## tetragonal Hf1 O12 Pb4 Ti2 Zr1 [I4mm, #107]
DFT-r2SCAN results
remark: doubtful
average electron effective mass: 0.91 mₑ

## rhombohedral GeSe
r²SCAN+rVV10 results
average electron effective mass: 0.39 mₑ

## BaSnO2 [P21/c]
DFT-PBE results
average electron effective mass: 0.77 mₑ

## monoclinic Nb1 O5 V1 [P2/m, #10]
revPBE+U results
average electron effective mass: 1.27 mₑ

## Al2In4P2As3Sb [P1]
r²SCAN+D4 results
average electron effective mass: 0.11 mₑ

## orthorhombic Cl2 Cr1 O2 V1 [Pmm2, #25]
LDA+U results
average electron effective mass: 2.29 mₑ

## triclinic Bi1 O3 Pb1 S3 Sb1 [P1, #1]
LAK results
remark: doubtful
average electron effective mass: 0.69 mₑ

## SnPtS4 [C2/m]
DFT (LDA) results
remark: doubtful: the gap is so narrow that the bands may be inverted
average electron effective mass: 0.36 mₑ

## monoclinic In4 S1 Se3 [C2/m, #12], nanosheet, N = 2 layers
PBE+D3(BJ) results
average electron effective mass: 0.18 mₑ

## cubic O6 Sn1 Sr2 Ti1 [Fm-3m, #225]
DFT-PBE results
remark: doubtful
average electron effective mass: 0.83 mₑ

## monoclinic Al5 Ga2 In1 Se5 Te3 [Pm, #6]
r²SCAN+D3(BJ) results
remark: doubtful
average electron effective mass: 0.45 mₑ

## Zn4SiGe3N8 [P1]
DFT-PBE results
average electron effective mass: 0.21 mₑ

## orthorhombic Ba2 Hf1 O5 S1 Zr1 [Imma, #74]
DFT-PBE results
average electron effective mass: 0.53 mₑ

## orthorhombic C2 O6 Ti1 [C222, #21]
DFT-PBE results
average electron effective mass: 1.94 mₑ

## rhombohedral Li3 Na1 O12 Ta4 [R32, #155]
DFT-r2SCAN results
average electron effective mass: 0.64 mₑ

## rhombohedral Ga1 In1 O6 Sc2 [R3, #146]
DFT-PBEsol results
average electron effective mass: 0.43 mₑ

## InAlO3 [C2/m]
DFT-PBE results
average electron effective mass: 0.29 mₑ

## ScSbSe2Te [R3m]
DFT (LDA) results
average electron effective mass: 0.50 mₑ

## LiSbO2 [P4mm], sheet, 1 layer
DFT (LDA) results
average electron effective mass: 0.34 mₑ

## 2H-WSSe, nanosheet, 1-layer slab
GLLB-SC results
average electron effective mass: 0.35 mₑ

## rhombohedral Hf3 La4 O14 Ti1 [R-3m, #166]
DFT-PBE results
average electron effective mass: 2.06 mₑ

## Y3Al2InN6 [P3m1]
DFT-PBEsol results
average electron effective mass: 0.22 mₑ

## tetragonal O2 Pb1 Zn1 [P4mm, #99], nanosheet, N = 2 layers
r²SCAN+rVV10 results
average electron effective mass: 0.39 mₑ

## rhombohedral Ge1 Sb2 Te4 [R3m, #160], nanosheet, 1-layer slab
rev-vdW-DF2 results
average electron effective mass: 0.09 mₑ